DFT results

Q: What does optB88-vdW//r²SCAN+rVV10 give for the reaction HfCl4 → HfCl3* + Cl* at a full inhibitor layer of butanethiol (bound by BuSH → C4H9S* + ½ H2; 5.9 per nm²) on bare Cu(100) slab (1.01 nm² supercell) (remark: not checked against measurements; an inhibitor lifts off the surface, over an unknown barrier; includes a rearrangement of the surface; the inhibitors move aside, over an unknown barrier)?
A: The ETS relative to the separated reactants is 1.32 eV, the reaction barrier from the adsorbed state is 1.78 eV and the change in transition-state energy on inhibition, inhibited minus uninhibited, most favourable site on each surface is 2.17 eV.

Task: estimate the rev-vdW-DF2//r²SCAN+rVV10 result for the reaction CoCp2 → C10H9Co* + H* (by C-H scission; CoCp2 = bis(cyclopentadienyl)cobalt) at a full inhibitor layer of acetic acid (bound by AcOH → C2H3O2* + ½ H2; 7.6 per nm²), less one molecule per cell, on bare Ru(0001) slab (1.57 nm² supercell) (remark: not checked against measurements).
Answer: ETS relative to the separated reactants 1.86 eV, reaction barrier from the adsorbed state 2.20 eV, change in transition-state energy on inhibition, inhibited minus uninhibited, most favourable site on each surface 3.29 eV and ΔE_rxn (separated reactants → adsorbed products) 1.73 eV

Task: estimate the optB88-vdW//r²SCAN+rVV10 result for the reaction HfCp2Me2 → Hf(C5H5)2Me* + Me* (HfCp2Me2 = bis(cyclopentadienyl)dimethylhafnium) at a full inhibitor layer of aniline (bound by aniline → C6H6N* + ½ H2; 2.7 per nm²), less one molecule per cell, on bare W(110) (1.48 nm² cell) (remark: not checked against measurements; a lower path may exist).
Answer: ETS relative to the separated reactants -0.05 eV and reaction barrier from the adsorbed state 1.09 eV

Task: estimate the HSE06-D3(BJ)//r²SCAN+rVV10 result for the reaction O-[C3H9Si]* + Ni(dmap)2 → O-Ni(dmap)* + [C3H9Si]dmap (Ni(dmap)2 = bis(1-dimethylamino-2-propoxo)nickel) at a full inhibitor layer of (dimethylamino)trimethylsilane (bound by SiMe3(NMe2) + H* → SiC3H9* + C2H7N; 0.7 per nm²) on methylated a-SiO2 representing SiOCH, with surface densities of 2.8 nm⁻² for Si-CH3 and 1.4 nm⁻² for OH (1.45 nm² supercell) (remark: not checked against measurements; an unconfirmed saddle; one patch of a glass that a learned potential made; the slab may have a lower form).
Answer: ETS relative to the separated reactants 1.32 eV and reaction barrier from the adsorbed state 2.30 eV

Task: estimate the rev-vdW-DF2//r²SCAN+rVV10 result for the reaction O-H* + MoO2Cl2 → O-MoO2Cl* + HCl at a full inhibitor layer of aniline (bound by aniline + NH2* → C6H6N* + NH3; 3.8 per nm²) on aminated monoclinic HfO2(001), with 3.8 bridging NH2 and 3.8 bridging OH per nm² (1.06 nm² cell) (remark: not checked against measurements; from a constrained structure, not a true saddle; the slab has a lower form).
Answer: ETS relative to the separated reactants 1.33 eV, reaction barrier from the adsorbed state 1.75 eV and change in transition-state energy on inhibition, inhibited minus uninhibited, most favourable site on each surface 1.86 eV

Q: What does optB88-vdW//r²SCAN+rVV10 give for the reaction Hf(NMe2)4 → C8H23HfN4* + H* (by C-H scission, on the surface's metal atoms; Hf(NMe2)4 = tetrakis(dimethylamido)hafnium) at a full inhibitor layer of ethanol (bound by EtOH → C2H5O* + ½ H2; 7.8 per nm²), less one molecule per cell, on bare TaN(100), cubic phase, distorted (1.54 nm² supercell) (remark: not checked against measurements; its electronic state is in doubt; the ideal slab's distortion is peculiar to this cell)?
A: The ETS relative to the separated reactants is 1.54 eV, the reaction barrier from the adsorbed state is 2.43 eV and the change in transition-state energy on inhibition, inhibited minus uninhibited, most favourable site on each surface is 4.49 eV.

Task: estimate the r²SCAN+rVV10 result for the reaction O-H* + Ru(chd)(CO)3 → O-Ru(CO)3(chd·H)* (Ru(chd)(CO)3 = tricarbonyl(1,3-cyclohexadiene)ruthenium) on non-crystalline RuO2 skin on Ru(0001) carrying 3.8 OH groups per nm² (native oxide of ruthenium, modelled) (1.57 nm² supercell) (remark: this method missed its lab check on barriers; one patch of a glass that a learned potential made; other bonds change too).
Answer: ETS relative to the separated reactants 0.15 eV and largest on-path barrier, referenced to a local minimum along the path 1.87 eV

Q: What does ωB97M-V//r²SCAN+rVV10 give for the reaction O-H* + MoO2Cl2 → O-MoO2Cl* + HCl at a full inhibitor layer of (dimethylamino)dimethyl(3,3,3-trifluoropropyl)silane (bound by SiMe2(C2H4CF3)(NMe2) + H* → SiC5H10F3* + C2H7N; 1.8 per nm²) on a-Al2O3 (7.2 OH/nm²) (1.11 nm² supercell) (remark: not checked against measurements; from a constrained structure, not a true saddle; one patch of a glass that a learned potential made; the slab has a lower form)?
A: The ETS relative to the separated reactants is 0.41 eV and the reaction barrier from the adsorbed state is 0.84 eV.

Q: What does optB88-vdW//r²SCAN+rVV10 give for the reaction Ru(chd)(CO)3 → Ru(chd)(CO)2* + CO* (Ru(chd)(CO)3 = tricarbonyl(1,3-cyclohexadiene)ruthenium) at a full inhibitor layer of trimethoxy(propyl)silane (bound by Si(nPr)(OMe)3 → SiC5H13O2* + CH3O*; 1.7 per nm²), less one molecule per cell, on TiN(100) (clean surface) (1.78 nm² supercell) (remark: not checked against measurements)?
A: The ETS relative to the separated reactants is -0.40 eV, the reaction barrier from the adsorbed state is 0.64 eV, the change in transition-state energy on inhibition, inhibited minus uninhibited, most favourable site on each surface is 0.35 eV and the ΔE_rxn (separated reactants → adsorbed products) is -0.79 eV.